Task: estimate the PBEsol on HSE06 geometries result for Ge on P's site in zinc-blende GaP [F-43m] (charge 0, spin 1/2, about C1 symmetry, nucleus: P with 4 Ga at 2.35 to 2.37 Å, 3.83 Å from the atom with the most spin) (remark: sensitive to the k-mesh; the isotropic part lacks core polarization; in a test radical the isotropic part was over 25% off the all-electron value).
Answer: isotropic ³¹P hyperfine coupling a 11.6 MHz and axial ³¹P hyperfine coupling b (A∥ = a + 2b) 10.4 MHz